First-principles data

- LaIrIn5 (No. 123): r2SCAN (remark: metallic, and in good metals electrons carry most of the heat) carrier thermal conductivity at 300 K according to the Wiedemann–Franz law 49 W m-1 K-1, bulk/shear modulus ratio 1.80, speed of longitudinal sound waves 3.90 km/s, vt 2.20 km/s, average sound velocity 2.45 km/s, Debye temp. 252 K, minimum lattice thermal conductivity 0.55 W m-1 K-1
- C8H10K2O10 (No. 14): HSE06 calculated bandgap 6.3 eV
- La2Pt3GaAl4 (P-4m2): r2SCAN reflectivity (450 nm) 51 %, reflectivity (550 nm) 52 %, reflectivity (633 nm) 62 %, reflectivity (650 nm) 64 %
- HfSnSe4 (No. 12): r2SCAN+rVV10 Hf 5d orbital occupancy per atom 2.5, Sn 5s orbital occupancy per atom 1.3, barycentre of the filled part of the Sn 5s band referenced to the Fermi energy -7.72 eV, Sn 5p orbital occupancy per atom 2.0, Se 4p orbital occupancy per atom 4.5, barycentre of the filled part of the Se 4p band referenced to the Fermi energy -2.20 eV
- Nb2VB4 (No. 71): r2SCAN stiffness matrix element C44 217 GPa, stiffness matrix element C55 214 GPa, stiffness matrix element C66 232 GPa
- In3Zr3TiS8 (No. 166): HSE06 calculated bandgap 0.0 eV
- Pd2Zn3 (R-3m): r2SCAN unscreened intraband plasma energy 6.58 eV, smallest principal value of unscreened ħω_p 4.91 eV, lowest bulk plasmon energy 12.91 eV, −ε′/ε″ (633 nm) 0.77, αs (opaque sample) 32 %, visible light transmittance of a 10 nm film 34 %
- Nb3V2W2 (No. 12): r2SCAN stiffness matrix element C46 4.2 GPa